Simulation summary

* Hg4TeS3 [P-43m]: Stillinger-Weber (force field) bulk modulus B 60 GPa
* FrKCl2 [R-3m]: PBEsol bulk modulus B 16 GPa
* WGeSi [Fdd2]: PBEsol bulk modulus B 209 GPa
* CuLa2N2 [I4/mmm]: PBEsol bulk modulus B 114 GPa
* Ga6PSb5 [Pmm2]: PBEsol bulk modulus B 54 GPa
* diindium pentatelluride [I4/m]: MACE-MPA-0 (machine-learned potential) bulk modulus B 13 GPa
* Hf4RhIn [P4/mmm]: HSE06 bulk modulus B 129 GPa
* AuCuGa2Te2Se2 [C2]: PBEsol bulk modulus B 61 GPa
* Hf2TaNbN4 [P3m1]: MACE-MPA-0 (machine-learned potential) bulk modulus B 313 GPa
* IrB4 [R-3m]: MACE-MPA-0 (machine-learned potential) (remark: doubtful: it relaxed to a cell whose proportions differ from the given one's by over 8%) bulk modulus B 305 GPa
* Mg4CdO5 [I4/m]: PBEsol bulk modulus B 155 GPa
* HgMg3Te2Se2 [Amm2]: PBEsol bulk modulus B 42 GPa
* V2Fe3Al [P4/mmm]: PBEsol bulk modulus B 229 GPa
* Mn5Al3 [Im-3m]: PBEsol bulk modulus B 178 GPa
* Pt2NiCuAl2 [R3m]: PET-OMat-S (machine-learned potential) bulk modulus B 133 GPa
* TaNbWSi6 [Fmm2]: PET-MAD-S 1.6 (machine-learned potential) bulk modulus B 169 GPa
* Ba2GaSbO6 [Fm-3m]: MACE-MPA-0+D3(BJ) (machine-learned potential) bulk modulus B 143 GPa
* strontium oxyorthosilicate [P-43m]: MACE-MPA-0+D3(BJ) (machine-learned potential) bulk modulus B 83 GPa
* ZrSn3O8 [Immm]: PET-OMAD-S (machine-learned potential) bulk modulus B 188 GPa
* Cs3RbPd2Se4 [C2]: PBEsol bulk modulus B 29 GPa
* TaRh [P4/nmm]: r2SCAN bulk modulus B 228 GPa
* SrPdZn4 [P-6m2]: PBEsol bulk modulus B 77 GPa
* HfTi2InC [P4/mmm]: SOGGA bulk modulus B 160 GPa
* Cs4Sr4AsPBi2 [I4mm]: MACE-MPA-0 (machine-learned potential) bulk modulus B 17 GPa
* CaPt3ZnAl [P2/m]: PBEsol bulk modulus B 140 GPa
* calcium metatantalate [P-31m]: PBEsol bulk modulus B 112 GPa
* Sr2MgO2ClBr [I4mm]: MACE-MPA-0 (machine-learned potential) bulk modulus B 41 GPa
* HfZr3Sn2N2 [P3m1]: MACE-MPA-0 (machine-learned potential) bulk modulus B 164 GPa
* TiMo2Pt [F-43m]: PBEsol bulk modulus B 242 GPa
* Cu2IrAg [Pmmm]: PBEsol bulk modulus B 180 GPa
* Cs3AgTe [P63/m]: PBEsol bulk modulus B 13 GPa
* CuBiO2 [C2/m]: MACE-MPA-0 (machine-learned potential) bulk modulus B 50 GPa